DFT results

Within r²SCAN, HfCu4Si2 (P42/mnm) is found to have a rigidity modulus of 71 GPa and a modulus of elasticity in tension of 186 GPa. Within r²SCAN, Hf1 O8 Pb1 V2 (P-1, no. 2) is found to have a formation energy from the elements of -2.65 eV/atom. Within r2SCAN, without spin-orbit coupling, over all directions, AlSiO2N (Cc) is found to have an electron band mass of 0.46 m_0. Within r2SCAN+U, NiAs-type manganese(II) oxide (P6_3/mmc, no. 194) is found to have a D_calc of 5.34 g/cm3 and an energy above the convex hull of competing phases of 106 meV/atom. In the lab, MnO (manganosite, Fm-3m) shows a density of 5.364 g/cm³. Within r2SCAN+rVV10, (NO2)B2F7 (C2/c) is found to have a D_calc of 2.34 g/cm3, an energy above the convex hull of competing phases of 4 meV/atom and a cohesive energy per atom of 4.66 eV/atom. Within HSE06, K1 Sb2 Se4 (P-1, no. 2) is found to have a computed energy gap of 1.61 eV. Bi1 Ti1 W8 (I4/mmm, no. 139) (no spin) was studied in r²SCAN, where its formation energy from the elements equals -0.01 eV/atom. The (114) surface of ThRuAsO (P4/nmm) was studied in r²SCAN, where its vacuum work function equals 3.13 eV. Ag6 Al7 O12 (C2/m, no. 12) was studied in r²SCAN, where its D_calc equals 6.22 g/cm3, its cohesive energy per atom equals 5.35 eV/atom and its density of states at the Fermi energy equals 0.056 per eV per atom. Ca9 N18 Sn4 Zr5 (C2/m, no. 12) was studied in r2SCAN+rVV10, where its bulk modulus B0 equals 169 GPa. Within r²SCAN, the (101) B2 Cs5 O10 Sc1 W1 surface (P2_1, no. 4) is found to have a surface energy of 0.21 J m⁻². Ce1 La1 N3 Sr1 (P3m1, no. 156) was studied in r²SCAN, where its magnetization M equals 0.00 Bohr magnetons per atom. Within HSE06, Ag1 Cu4 O8 Y1 (I-4, no. 82) is found to have a computed smallest valence-to-conduction band separation at the same k-point of 1.26 eV. Within r2SCAN, from the optical spectrum, Ag1 Au3 K3 (Cmcm, no. 63) is found to have a plasma frequency of the conduction electrons of 3.68 eV. Within r²SCAN, Cs6 Ni3 P4 Sb2 (Cmcm, no. 63) is found to have a bulk modulus B0 of 18 GPa. Within r²SCAN, O18 Re5 Ti1 (P-3m1, no. 164) is found to have a magnetization M of 0.00 Bohr magnetons per atom. TlCuO (I4/m) was studied in r2SCAN's bands fitted to HSE06's (with spin-orbit coupling), where its HSE06 band gap of the underlying bands, including spin–orbit coupling equals 1.11 eV. Within r2SCAN+rVV10, the (310) ordered W0.75Mo0.25 surface (Pm-3n, no. 223) is found to have a surface energy of 3.94 J m⁻². Ag3 Bi1 O3 (R3c, no. 161) was studied in optB86b-vdW, where its D_calc equals 8.24 g/cm3 and its energy above the convex hull of competing phases equals 80 meV/atom. As1 Ga1 Ge4 (P3m1, no. 156) (temperature: 300) was studied in r2SCAN+rVV10, where its lattice thermal conductivity along the most conductive direction at 300 K (BTE, r2SCAN) equals 44.71 W/mK, its average LTC at 300 K excluding isotope scattering, from r2SCAN Boltzmann transport calculations equals 47.23 W/mK, its 4ph scattering rate Γ_4ph normalised by the total rate for heat-carrying modes at 300 K (BTE with r2SCAN force constants) equals 8.5 %, its phonon mean free path at 50% cumulative lattice thermal conductivity at 300 K (BTE, r2SCAN) equals 238.3 nm, its aa component of the lattice thermal conductivity tensor at 300 K (BTE with r2SCAN force constants) equals 44.71 W/mK and its κ_lat,b (300 K, BTE, r2SCAN) equals 44.71 W/mK. Within Boltzmann equation in PET-MAD, on a structure that the potential relaxed and DFT didn't, Al2 Ru1 (I4/mmm, no. 139) (temperature: 300) is found to have an average phonon linewidth-to-frequency ratio at 300 K from the Boltzmann transport equation with a machine-learned interatomic potential of 0.68 %, a relative weight of the Wigner coherence term in κ_lat at 300 K (BTE with an ML interatomic potential) of 0.49 %, a proportion of heat-carrying phonon scattering due to 4-phonon interactions at 300 K (Peierls-Boltzmann equation, machine-learning force field) of 5.8 % and a phonon MFP at 50% of cumulative κL at 300 K from the Boltzmann transport equation with an MLIP of 23.4 nm. Ba2 Fe1 O6 Sc1 (P6_3mc, no. 186) was studied in r2SCAN+U, where its formation energy from the elements equals -2.73 eV/atom. The (131) surface of Ta6O (C2/m) was studied in r²SCAN, where its surface energy equals 2.56 J m⁻². Within r2SCAN+U, Ag2 Fe1 Mn3 Ni2 O24 P6 Pd2 (C2, no. 5) is found to have a computed smallest valence-to-conduction band separation at the same k-point of 1.31 eV. Al3 Li2 N12 Na1 (Pmn2_1, no. 31) was studied in r2SCAN+rVV10, where its formation energy from the elements equals -0.61 eV/atom. Within r²SCAN, Ca2 O16 Zr7 (R-3, no. 148) is found to have a D_calc of 5.22 g/cm3, an energy above the convex hull of competing phases of -4 meV/atom and a cohesive energy per atom of 7.26 eV/atom. Ca3 Te4 Y1 (P4/mmm, no. 123) was studied in anisotropic Eliashberg theory in r2SCAN, where its Tc within anisotropic Migdal-Eliashberg theory at the r2SCAN level equals 4.0 K. GeAs2S (Pmn21) was studied in r2SCAN+rVV10 with independent particles and HSE06's gap, where absorption reaches 1 per μm (remark: 0.44 eV above the gap), where its E(α = 1 μm⁻¹) equals 1.40 eV. Within r²SCAN, Cu2HgTiTe4 (P-42m) is found to have a V/N of 29.2 Å^3/atom. Within r²SCAN, ZrNb2O (P4/nmm) is found to have a rigidity modulus of 49 GPa and a modulus of elasticity in tension of 136 GPa. Ti1 W3 (Fm-3m, no. 225) was studied in r²SCAN, where its spectral width of the hyperbolic region equals 0.00 eV, its CIELAB chroma C*ab equals 3, its CIE L* equals 78, its color coordinate a* equals -1, its b* value equals 2 and its minimum plasma frequency over polarization directions equals 7.42 eV. cubic yttrium oxide (Ia-3, no. 206) was studied in r²SCAN, where its computed smallest valence-to-conduction band separation at the same k-point equals 4.70 eV. As measured, it has a band gap of 5.6 eV (cubic).